Relaxed structures from a DFT study of Pd on Si's site at the Lomer edge dislocation in Si (Fd-3m)

They can include metastable forms and reference structures, such as a clean host or a free molecule. Learned potentials proposed many of the starting structures, and made any amorphous part.

The defect in the dipole's cell (PdSi559, charge -2), relaxed in r2SCAN:
560
Lattice="19.118 -19.3038 -1.9265 19.1181 19.3038 1.9234 0 0 15.3992" pbc="T T T"
Si 29.315 -4.605 -0.224
Si 32.022 -0.541 -0.058
Si 19.203 -17.247 -0.001
Si 21.218 -15.866 -0.001
Si 17.401 -15.83 0.007
Si 15.894 -11.685 -0.001
Si 19.631 -11.738 0
Si 23.468 -11.736 0
Si 12.127 -11.562 -0.001
Si 25.444 -10.373 0
Si 10.195 -10.297 -0.001
Si 14.05 -10.298 -0.001
Si 17.782 -10.322 -0.001
Si 21.552 -10.343 -0.002
Si 8.275 -6.475 0
Si 12.115 -6.475 -0.001
Si 15.826 -6.312 -0.001
Si 19.531 -6.193 -0.002
Si 23.405 -6.156 -0.006
Si 27.359 -6.04 -0.023
Si 31.269 -6.043 -0.021
Si 10.195 -5.241 -0.001
Si 6.493 -5.025 0
Si 13.897 -5.025 -0.001
Si 17.576 -4.816 -0.002
Si 21.394 -4.803 -0.006
Si 25.293 -4.726 -0.032
Si 33.334 -4.728 -0.03
Si 9.004 -1.245 -0.001
Si 11.386 -1.246 0
Si 5.415 -0.764 0
Si 14.973 -0.763 -0.001
Si 1.548 -0.705 0
Si 18.842 -0.705 -0.001
Si 22.712 -0.656 -0.007
Si 35.914 -0.657 -0.008
Si 29.313 -3.103 1.772
Si 18.845 -18.594 1.922
Si 17.588 -14.48 1.93
Si 21.397 -14.496 1.925
Si 19.536 -13.102 1.927
Si 23.395 -13.136 1.925
Si 15.825 -12.998 1.924
Si 10.195 -9.016 1.924
Si 14.051 -9.013 1.924
Si 17.784 -8.985 1.924
Si 21.557 -8.949 1.922
Si 25.449 -8.934 1.923
Si 29.313 -8.921 1.918
Si 8.264 -7.751 1.925
Si 12.126 -7.75 1.924
Si 15.893 -7.625 1.924
Si 19.628 -7.561 1.922
Si 23.472 -7.562 1.917
Si 27.371 -7.482 1.908
Si 10.195 -3.994 1.924
Si 6.584 -3.723 1.925
Si 13.806 -3.723 1.924
Si 17.39 -3.458 1.923
Si 21.219 -3.432 1.919
Si 25.171 -3.339 1.904
Si 33.455 -3.341 1.905
Si 8.506 -2.479 1.924
Si 11.883 -2.48 1.925
Si 4.987 -2.099 1.925
Si 15.401 -2.098 1.923
Si 19.199 -2.051 1.922
Si 23.06 -2.016 1.914
Si 35.565 -2.016 1.914
Si 27.054 -1.876 1.869
Si 31.572 -1.877 1.871
Si 7.941 1.896 1.925
Si 12.448 1.896 1.925
Si 3.942 2.023 1.926
Si 16.448 2.024 1.925
Si 20.305 2.058 1.924
Si 24.085 2.11 1.926
Si 34.543 2.11 1.926
Si 27.624 2.462 1.903
Si 31.003 2.461 1.904
Si 10.194 3.112 1.925
Si 6.046 3.344 1.925
Si 14.343 3.344 1.925
Si 18.29 3.439 1.925
Si 22.109 3.473 1.931
Si 25.703 3.714 1.921
Si 32.924 3.712 1.921
Si 29.314 3.978 1.917
Si 8.258 7.484 1.925
Si 12.132 7.483 1.925
Si 16.039 7.567 1.927
Si 19.877 7.566 1.925
Si 23.614 7.62 1.923
Si 27.381 7.741 1.923
Si 10.195 8.926 1.923
Si 14.063 8.93 1.927
Si 17.955 8.96 1.925
Si 21.726 8.983 1.923
Si 25.458 9.006 1.924
Si 23.682 12.993 1.924
Si 16.104 13.146 1.921
Si 19.976 13.111 1.924
Si 18.114 14.5 1.92
Si 21.931 14.487 1.923
Si 19.196 -17.252 3.848
Si 21.213 -15.869 3.848
Si 17.387 -15.844 3.848
Si 15.894 -11.684 3.849
Si 19.636 -11.732 3.848
Si 12.126 -11.564 3.849
Si 25.448 -10.365 3.849
Si 10.195 -10.297 3.849
Si 14.049 -10.298 3.849
Si 17.783 -10.321 3.849
Si 21.556 -10.338 3.848
Si 8.274 -6.475 3.849
Si 12.116 -6.474 3.849
Si 15.828 -6.311 3.849
Si 19.534 -6.193 3.847
Si 23.404 -6.16 3.844
Si 27.356 -6.029 3.83
Si 31.27 -6.029 3.83
Si 10.195 -5.24 3.849
Si 6.491 -5.025 3.849
Si 13.899 -5.025 3.849
Si 17.58 -4.816 3.847
Si 21.398 -4.803 3.845
Si 25.294 -4.729 3.837
Si 33.332 -4.73 3.838
Si 29.313 -4.557 3.782
Si 9.004 -1.245 3.849
Si 11.386 -1.246 3.85
Si 5.41 -0.766 3.85
Si 14.978 -0.765 3.848
Si 1.538 -0.708 3.849
Si 18.852 -0.708 3.848
Si 22.728 -0.668 3.844
Si 35.898 -0.669 3.843
Si 26.674 -0.555 3.826
Si 31.953 -0.555 3.827
Si 7.546 0.544 3.849
Si 12.842 0.545 3.849
Si 3.603 0.668 3.85
Si 16.786 0.669 3.848
Si 20.662 0.711 3.847
Si 24.536 0.767 3.842
Si 34.091 0.767 3.841
Si 28.121 1.243 3.84
Si 30.505 1.243 3.841
Si 25.61 5.017 3.845
Si 33.016 5.016 3.845
Si 29.314 5.225 3.843
Si 23.683 6.307 3.848
Si 27.395 6.465 3.847
Si 31.232 6.465 3.847
Si 21.724 10.32 3.848
Si 25.458 10.291 3.849
Si 17.952 10.353 3.849
Si 16.036 11.74 3.845
Si 19.88 11.742 3.848
Si 23.615 11.679 3.848
Si 12.137 11.821 3.835
Si 22.117 15.845 3.848
Si 18.288 15.872 3.846
Si 20.308 17.252 3.847
Si 23.471 -11.731 3.85
Si 10.194 4.574 3.851
Si 6.171 4.742 3.85
Si 14.218 4.742 3.851
Si 18.112 4.808 3.851
Si 21.922 4.823 3.854
Si 8.232 6.038 3.851
Si 12.157 6.038 3.851
Si 16.111 6.168 3.852
Si 19.973 6.202 3.852
Si 14.059 10.369 3.85
Si 18.845 -18.594 5.774
Si 17.588 -14.48 5.768
Si 21.395 -14.498 5.772
Si 19.536 -13.102 5.769
Si 23.394 -13.137 5.772
Si 15.825 -12.998 5.773
Si 10.195 -9.016 5.774
Si 14.051 -9.013 5.773
Si 17.785 -8.984 5.773
Si 21.558 -8.949 5.773
Si 25.456 -8.924 5.772
Si 29.313 -8.916 5.772
Si 8.263 -7.75 5.774
Si 12.126 -7.75 5.774
Si 15.894 -7.625 5.773
Si 19.629 -7.56 5.773
Si 23.474 -7.559 5.773
Si 27.382 -7.464 5.772
Si 10.195 -3.994 5.774
Si 6.583 -3.723 5.774
Si 13.807 -3.723 5.774
Si 17.392 -3.459 5.773
Si 21.221 -3.434 5.772
Si 25.171 -3.342 5.772
Si 33.455 -3.343 5.773
Si 29.313 -3.113 5.772
Si 8.506 -2.479 5.774
Si 11.884 -2.48 5.774
Si 4.986 -2.1 5.775
Si 15.403 -2.099 5.773
Si 19.201 -2.052 5.773
Si 23.062 -2.018 5.773
Si 35.563 -2.018 5.772
Si 27.061 -1.887 5.772
Si 31.565 -1.888 5.773
Si 7.939 1.896 5.774
Si 12.449 1.895 5.774
Si 3.938 2.022 5.775
Si 16.452 2.022 5.774
Si 20.312 2.053 5.773
Si 24.109 2.093 5.773
Si 34.518 2.093 5.772
Si 27.625 2.469 5.772
Si 31.001 2.468 5.773
Si 10.194 3.112 5.775
Si 6.044 3.344 5.774
Si 14.345 3.343 5.775
Si 18.295 3.436 5.774
Si 22.122 3.46 5.773
Si 25.705 3.718 5.772
Si 32.921 3.717 5.772
Si 29.314 3.985 5.772
Si 8.259 7.489 5.774
Si 12.13 7.489 5.775
Si 16.036 7.572 5.777
Si 19.874 7.571 5.774
Si 23.614 7.621 5.773
Si 27.383 7.74 5.773
Si 10.195 8.935 5.772
Si 14.059 8.939 5.776
Si 17.952 8.963 5.774
Si 21.725 8.984 5.773
Si 25.46 9.005 5.773
Si 23.68 12.994 5.773
Si 16.104 13.143 5.771
Si 19.973 13.111 5.773
Si 18.109 14.501 5.771
Si 21.927 14.488 5.773
Si 19.202 -17.248 7.698
Si 21.216 -15.868 7.697
Si 17.4 -15.831 7.69
Si 15.894 -11.685 7.698
Si 19.632 -11.737 7.697
Si 23.471 -11.732 7.693
Si 12.127 -11.563 7.698
Si 25.447 -10.365 7.694
Si 10.195 -10.297 7.698
Si 14.05 -10.298 7.697
Si 17.783 -10.322 7.698
Si 21.554 -10.342 7.697
Si 8.274 -6.475 7.699
Si 12.116 -6.475 7.699
Si 15.828 -6.311 7.698
Si 19.534 -6.193 7.698
Si 23.404 -6.16 7.7
Si 27.356 -6.029 7.714
Si 31.27 -6.029 7.715
Si 10.195 -5.241 7.699
Si 6.491 -5.025 7.699
Si 13.899 -5.025 7.698
Si 17.579 -4.816 7.698
Si 21.398 -4.803 7.7
Si 25.294 -4.729 7.707
Si 33.332 -4.73 7.708
Si 9.004 -1.245 7.698
Si 11.386 -1.246 7.699
Si 5.41 -0.766 7.699
Si 14.978 -0.765 7.698
Si 1.538 -0.709 7.7
Si 18.852 -0.709 7.699
Si 22.728 -0.668 7.702
Si 35.898 -0.669 7.701
Si 26.673 -0.555 7.717
Si 31.953 -0.556 7.718
Si 7.546 0.544 7.699
Si 12.843 0.544 7.699
Si 3.603 0.668 7.7
Si 16.786 0.668 7.698
Si 20.663 0.711 7.699
Si 24.535 0.767 7.703
Si 34.091 0.767 7.703
Si 28.121 1.243 7.704
Si 30.505 1.243 7.705
Si 10.194 4.575 7.699
Si 6.172 4.743 7.698
Si 14.217 4.742 7.699
Si 18.112 4.808 7.698
Si 21.922 4.823 7.693
Si 25.61 5.016 7.7
Si 33.016 5.015 7.7
Si 29.314 5.225 7.702
Si 8.233 6.04 7.698
Si 12.156 6.039 7.699
Si 16.112 6.167 7.699
Si 19.973 6.201 7.695
Si 23.683 6.307 7.697
Si 27.395 6.464 7.698
Si 31.232 6.464 7.697
Si 21.722 10.321 7.698
Si 25.457 10.291 7.697
Si 14.052 10.38 7.699
Si 17.95 10.354 7.699
Si 16.034 11.743 7.699
Si 19.878 11.744 7.698
Si 23.614 11.68 7.697
Si 12.125 11.84 7.699
Si 22.115 15.844 7.698
Si 18.287 15.87 7.699
Si 20.306 17.251 7.698
Si 29.313 -4.557 7.763
Si 18.855 -18.592 9.624
Si 17.586 -14.483 9.622
Si 21.398 -14.496 9.621
Si 19.534 -13.104 9.622
Si 23.396 -13.135 9.619
Si 15.825 -12.998 9.624
Si 10.195 -9.017 9.623
Si 14.051 -9.014 9.623
Si 17.784 -8.985 9.623
Si 21.556 -8.951 9.622
Si 25.449 -8.936 9.621
Si 29.313 -8.921 9.626
Si 8.263 -7.751 9.624
Si 12.126 -7.751 9.623
Si 15.893 -7.625 9.623
Si 19.627 -7.562 9.623
Si 23.471 -7.563 9.626
Si 27.37 -7.483 9.636
Si 10.195 -3.994 9.624
Si 6.584 -3.723 9.624
Si 13.806 -3.723 9.623
Si 17.39 -3.459 9.623
Si 21.219 -3.432 9.626
Si 25.171 -3.34 9.64
Si 33.455 -3.341 9.641
Si 8.506 -2.479 9.623
Si 11.883 -2.48 9.624
Si 4.987 -2.099 9.625
Si 15.401 -2.098 9.623
Si 19.198 -2.052 9.625
Si 23.06 -2.016 9.631
Si 35.565 -2.017 9.631
Si 7.941 1.896 9.623
Si 12.448 1.896 9.623
Si 3.941 2.023 9.623
Si 16.448 2.023 9.622
Si 20.306 2.057 9.622
Si 24.085 2.11 9.619
Si 34.543 2.11 9.618
Si 27.624 2.462 9.641
Si 31.003 2.461 9.642
Si 10.194 3.112 9.623
Si 6.046 3.344 9.622
Si 14.343 3.343 9.623
Si 18.29 3.437 9.622
Si 22.109 3.473 9.615
Si 25.703 3.714 9.624
Si 32.924 3.712 9.624
Si 29.314 3.978 9.627
Si 8.258 7.489 9.623
Si 12.13 7.489 9.623
Si 16.036 7.572 9.621
Si 19.876 7.566 9.622
Si 23.614 7.62 9.623
Si 27.381 7.741 9.622
Si 10.194 8.935 9.625
Si 14.059 8.939 9.622
Si 17.954 8.961 9.623
Si 21.725 8.983 9.622
Si 25.458 9.006 9.622
Si 23.68 12.993 9.622
Si 16.104 13.143 9.627
Si 19.973 13.111 9.624
Si 18.109 14.501 9.626
Si 21.927 14.487 9.624
Si 27.054 -1.876 9.675
Si 31.572 -1.877 9.675
Si 29.313 -3.103 9.772
Si 19.205 -17.246 11.548
Si 21.219 -15.865 11.547
Si 17.396 -15.836 11.548
Si 15.895 -11.684 11.548
Si 19.632 -11.738 11.547
Si 23.468 -11.736 11.545
Si 12.127 -11.563 11.548
Si 25.444 -10.374 11.545
Si 10.195 -10.298 11.548
Si 14.05 -10.298 11.548
Si 17.783 -10.321 11.548
Si 21.553 -10.343 11.547
Si 8.274 -6.476 11.549
Si 12.115 -6.476 11.548
Si 15.826 -6.312 11.548
Si 19.531 -6.193 11.547
Si 10.195 -5.241 11.548
Si 6.493 -5.025 11.549
Si 13.897 -5.026 11.548
Si 17.576 -4.816 11.548
Si 9.004 -1.245 11.548
Si 11.385 -1.246 11.549
Si 5.415 -0.764 11.549
Si 14.973 -0.764 11.547
Si 1.548 -0.705 11.549
Si 18.841 -0.705 11.548
Si 7.549 0.545 11.548
Si 12.84 0.546 11.548
Si 3.609 0.67 11.548
Si 16.78 0.67 11.547
Si 20.651 0.714 11.547
Si 24.512 0.788 11.536
Si 34.113 0.788 11.536
Si 10.194 4.574 11.547
Si 6.172 4.742 11.547
Si 14.217 4.742 11.547
Si 18.111 4.809 11.547
Si 21.922 4.822 11.546
Si 25.61 5.016 11.549
Si 33.016 5.015 11.549
Si 29.314 5.232 11.547
Si 8.232 6.038 11.547
Si 12.156 6.038 11.547
Si 16.111 6.168 11.546
Si 19.974 6.2 11.547
Si 23.683 6.307 11.548
Si 27.393 6.466 11.547
Si 31.234 6.466 11.546
Si 21.723 10.32 11.547
Si 25.458 10.29 11.547
Si 14.058 10.369 11.548
Si 17.952 10.351 11.549
Si 19.879 11.742 11.549
Si 23.615 11.679 11.547
Si 22.117 15.845 11.549
Si 20.308 17.252 11.55
Si 23.404 -6.157 11.55
Si 27.358 -6.042 11.566
Si 31.267 -6.042 11.567
Si 21.393 -4.804 11.551
Si 25.292 -4.727 11.575
Si 33.334 -4.728 11.575
Si 22.711 -0.656 11.552
Si 35.914 -0.657 11.552
Si 26.605 -0.54 11.603
Si 32.02 -0.543 11.605
Si 28.117 1.21 11.557
Si 30.508 1.208 11.558
Si 16.036 11.74 11.553
Si 12.137 11.821 11.563
Si 18.288 15.872 11.552
Si 29.311 -4.605 11.768
Si 18.856 -18.591 13.472
Si 17.586 -14.482 13.474
Si 21.397 -14.496 13.473
Si 19.535 -13.104 13.473
Si 23.396 -13.136 13.472
Si 15.825 -12.998 13.473
Si 10.195 -9.017 13.473
Si 14.05 -9.013 13.473
Si 17.784 -8.985 13.473
Si 21.554 -8.952 13.472
Si 25.442 -8.947 13.472
Si 29.313 -8.93 13.472
Si 8.263 -7.751 13.474
Si 12.126 -7.751 13.473
Si 15.893 -7.625 13.473
Si 19.627 -7.562 13.472
Si 23.47 -7.566 13.472
Si 27.358 -7.505 13.472
Si 10.195 -3.995 13.474
Si 6.589 -3.724 13.474
Si 13.801 -3.724 13.473
Si 17.376 -3.459 13.472
Si 21.189 -3.427 13.472
Si 25.135 -3.282 13.471
Si 33.494 -3.285 13.473
Pd 29.315 -2.989 13.472
Si 8.509 -2.479 13.473
Si 11.881 -2.48 13.474
Si 4.997 -2.099 13.474
Si 15.393 -2.098 13.473
Si 19.179 -2.051 13.473
Si 23.024 -2.021 13.472
Si 35.601 -2.023 13.472
Si 27.06 -1.92 13.47
Si 31.567 -1.922 13.475
Si 7.942 1.897 13.473
Si 12.447 1.896 13.473
Si 3.943 2.024 13.474
Si 16.447 2.024 13.473
Si 20.303 2.059 13.473
Si 24.088 2.106 13.472
Si 34.538 2.105 13.472
Si 27.632 2.466 13.472
Si 30.994 2.464 13.472
Si 10.194 3.112 13.473
Si 6.046 3.344 13.473
Si 14.342 3.344 13.473
Si 18.288 3.439 13.473
Si 22.111 3.469 13.473
Si 25.706 3.71 13.472
Si 32.92 3.709 13.472
Si 29.314 3.987 13.472
Si 8.258 7.483 13.472
Si 12.131 7.483 13.473
Si 16.039 7.567 13.471
Si 19.876 7.566 13.473
Si 23.613 7.62 13.472
Si 27.381 7.741 13.472
Si 10.194 8.926 13.474
Si 14.063 8.93 13.471
Si 17.955 8.959 13.473
Si 21.725 8.984 13.473
Si 25.458 9.006 13.472
Si 23.682 12.992 13.472
Si 16.104 13.146 13.477
Si 19.976 13.111 13.473
Si 18.114 14.5 13.477
Si 21.931 14.487 13.474
Si 26.606 -0.542 15.339
Si 7.549 0.546 15.399
Si 12.84 0.546 15.399
Si 3.609 0.67 15.4
Si 16.78 0.671 15.398
Si 20.651 0.714 15.398
Si 24.513 0.788 15.408
Si 34.114 0.788 15.409
Si 28.117 1.21 15.387
Si 30.508 1.209 15.387
Si 10.194 4.573 15.399
Si 6.172 4.742 15.399
Si 14.218 4.741 15.399
Si 18.11 4.809 15.398
Si 21.923 4.821 15.399
Si 25.61 5.016 15.395
Si 33.016 5.015 15.395
Si 29.313 5.232 15.397
Si 8.232 6.037 15.399
Si 12.157 6.036 15.399
Si 16.111 6.168 15.399
Si 19.974 6.2 15.399
Si 23.683 6.307 15.397
Si 27.392 6.466 15.398
Si 31.234 6.466 15.397
Si 21.724 10.32 15.398
Si 25.458 10.291 15.398
Si 14.066 10.355 15.399
Si 17.954 10.351 15.399
Si 16.038 11.737 15.399
Si 19.88 11.742 15.398
Si 23.615 11.679 15.398
Si 12.149 11.798 15.399
Si 22.131 15.845 15.398
Si 18.318 15.877 15.398
Si 20.328 17.253 15.398
